Simulation summary

YLuMg2P2O2 (P2/m) by r²SCAN -> ⟨d⟩ from the Mg site to its 7 NNs 2.705 Å